At the rev-vdW-DF2 level, an ordered monolayer of the carboxylic acid C7H5F9O2 (R-COOH → RCOO* + ½ H2, R = 1H,1H,2H,2H-perfluorohexyl) on unmodified copper (111) (3.64 molecules per nm², 2 per cell) (remark: this kind of calculation missed its lab check; such tilts were far too large) shows an average tail tilt angle from the surface normal of 34 °.
According to rev-vdW-DF2, an ordered monolayer of the aminosilane C8H21NSi (O-H* + R-SiMe2(NMe2) → O-SiMe2R* + HNMe2, R = butyl) on α-Al2O3(0001) (hydroxylated, 15.3 μ-OH/nm²) (2.04 molecules per nm², 2 per cell) (remark: this kind of calculation missed its lab check; such tilts were far too large) has an average tail tilt angle from the surface normal of 50.5 °.
According to rev-vdW-DF2, an ordered monolayer of the alkene C14H28 (Si-H* + R-CH=CH2 → Si-CH2CH2R*, R = dodecyl) on (111) face of Si with one Si–H bond per top-layer atom (3.91 molecules per nm², 2 per cell) (remark: this kind of calculation missed its lab check; such tilts were far too large) has an average tail tilt angle from the surface normal of 50 °.